Computed values

r2SCAN + spin-orbit coupling predicts that electrons in BaSrTe4 (space group P4/nbm) (remark: The undoped crystal's own electrons and holes change the coefficient by 10 μV/K or more up to 10¹⁸ per cm³ at 600 K and up to 10¹⁹ at 900 K, and the second set's often at heavier doping and lower temperature too. Those values hang on the gap, and on giving electrons and holes the same relaxation time. r2SCAN usually makes a gap too narrow. HSE06 gives these bands a gap of 0.94 eV) has a (S²σ/τ)_max at T = 300 K subject to abs(S) ≥ 100 μV/K of 36 ×10¹⁰ W/(m K² s).
r2SCAN + spin-orbit coupling predicts that hole carriers in MgSe2O5 (space group No. 60) has a highest power factor normalised by the relaxation time at 300 K of 7.3 ×10¹⁰ W/(m K² s), a highest power factor normalised by the relaxation time at 600 K of 17 ×10¹⁰ W/(m K² s) and a highest power factor normalised by the relaxation time at 900 K of 25 ×10¹⁰ W/(m K² s).
DFT-HSE06 gives free carriers (electrons) in RbNdSe2 (space group No. 166) a highest power factor normalised by the relaxation time at 300 K of 12 ×10¹⁰ W/(m K² s), a highest power factor normalised by the relaxation time at 600 K of 33 ×10¹⁰ W/(m K² s) and a highest power factor normalised by the relaxation time at 900 K of 59 ×10¹⁰ W/(m K² s).
r2SCAN + spin-orbit coupling predicts that free carriers (electrons) in Be2Sn2As3P (space group No. 5) (remark: The undoped crystal's own electrons and holes change the coefficient by 10 μV/K or more up to 10¹⁸ per cm³ at 900 K, and the second set's often at heavier doping and lower temperature too. Those values hang on the gap, and on giving electrons and holes the same relaxation time. r2SCAN usually makes a gap too narrow. HSE06 gives these bands a gap of 1.26 eV) has a (S²σ/τ)_max at T = 300 K subject to abs(S) ≥ 100 μV/K of 6.7 ×10¹⁰ W/(m K² s) and a (S²σ/τ)_max at T = 600 K subject to abs(S) ≥ 100 μV/K of 39 ×10¹⁰ W/(m K² s).
HSE06 + spin-orbit coupling gives holes in BaPt2S3 (space group P41212) a highest power factor normalised by the relaxation time at 300 K of 7.2 ×10¹⁰ W/(m K² s), a highest power factor normalised by the relaxation time at 600 K of 21 ×10¹⁰ W/(m K² s) and a highest power factor normalised by the relaxation time at 900 K of 32 ×10¹⁰ W/(m K² s).
HSE06 + spin-orbit coupling predicts that hole carriers in AlTaO4 (space group No. 12) has a highest power factor normalised by the relaxation time at 300 K of 13 ×10¹⁰ W/(m K² s), a highest power factor normalised by the relaxation time at 600 K of 25 ×10¹⁰ W/(m K² s) and a highest power factor normalised by the relaxation time at 900 K of 30 ×10¹⁰ W/(m K² s).
r2SCAN + spin-orbit coupling predicts that free carriers (electrons) in Sr2Sb (space group No. 139) (remark: The undoped crystal's own electrons and holes change the coefficient by 10 μV/K or more up to 10²⁰ per cm³ at 300 K, up to 10²¹ at 600 K and up to 10²¹ at 900 K, and the second set's often at heavier doping and lower temperature too. Those values, of which some even have their sign reversed, hang on the overlap, and on giving electrons and holes the same relaxation time. r2SCAN can close a real gap. HSE06 gives these bands no gap) has a highest power factor normalised by the relaxation time at 300 K of 2.7 ×10¹⁰ W/(m K² s), a highest power factor normalised by the relaxation time at 600 K of 4.3 ×10¹⁰ W/(m K² s) and a highest power factor normalised by the relaxation time at 900 K of 9.2 ×10¹⁰ W/(m K² s).
r2SCAN + spin-orbit coupling predicts that free carriers (electrons) in RbNbB2O6 (space group No. 31) has a highest power factor normalised by the relaxation time at 300 K of 8.9 ×10¹⁰ W/(m K² s), a highest power factor normalised by the relaxation time at 600 K of 22 ×10¹⁰ W/(m K² s) and a highest power factor normalised by the relaxation time at 900 K of 34 ×10¹⁰ W/(m K² s).